Calculated properties

HSE run on near-interfacial V_In defect with one H atom added, a-Al2O3 on a-In3GaZn2O8, distance from interface 1 into the amorphous In3GaZn2O8: 2.3 Å (remark: one site in one model; includes a wider rearrangement of the stack; the passivant doesn't stay bonded at the defect; its depth differs with its charge; not checked against measurements) finished: H dissociation energy to interstitial H 5.3 Å into a-In3GaZn2O8, EF at the VBM of a-In3GaZn2O8 = -0.96 eV